Calculated properties

* Fe2PtPd in #139: EAM (force field) lowest zone-centre optic mode frequency (negative when imaginary) 105.0 cm-1
* TiMo6 in C2/m: EAM (force field) lowest zone-centre optic mode frequency (negative when imaginary) 107.7 cm-1
* WGeSi in #107: DFT (PBE) lowest zone-centre optic mode frequency (negative when imaginary) 178.2 cm-1
* PdNiSi2 in P21/m: DFT (PBE) lowest zone-centre optic mode frequency (negative when imaginary) 121.2 cm-1
* Mg2PCl in P-6m2: DFT (PBEsol) lowest zone-centre optic mode frequency (negative when imaginary) 97.59 cm-1
* C (carbon) in #166, 2D sheet, N = 4 layers: rev-vdW-DF2 lowest zone-centre optic mode frequency (negative when imaginary) -34.26 cm-1
* In3Ga2P4As in #44: PET-OMAD-S+D3(BJ) (machine-learned potential) lowest zone-centre optic mode frequency (negative when imaginary) 46.16 cm-1
* MnFe3 in #166: PET-OMat-S (machine-learned potential) lowest zone-centre optic mode frequency (negative when imaginary) 108.0 cm-1
* InGaAlAs3 in #156: PET-OMAD-S (machine-learned potential) lowest zone-centre optic mode frequency (negative when imaginary) 40.75 cm-1
* WIrO4 in Cmmm: PET-OMat-S (machine-learned potential) (remark: doubtful: it relaxed to a cell whose proportions differ from the given one's by over 8%) lowest zone-centre optic mode frequency (negative when imaginary) 134.9 cm-1
* MgSiO3 (magnesium metasilicate) in #12: rigid-ion Morse (force field) lowest zone-centre optic mode frequency (negative when imaginary) -166.3 cm-1
* MnFe5 in #12: SevenNet-0 (machine-learned potential) lowest zone-centre optic mode frequency (negative when imaginary) 80.67 cm-1
* Cs2BrI in P4/mmm: MACE-MPA-0 (machine-learned potential) lowest zone-centre optic mode frequency (negative when imaginary) 31.27 cm-1
* Ni2Cu3 in #12: DFT (PBE) lowest zone-centre optic mode frequency (negative when imaginary) 163.3 cm-1
* MgZn5O6 in #157: MACE-MPA-0 (machine-learned potential) lowest zone-centre optic mode frequency (negative when imaginary) 98.82 cm-1
* Co3Pd2 in #12: MEAM (force field) lowest zone-centre optic mode frequency (negative when imaginary) 185.3 cm-1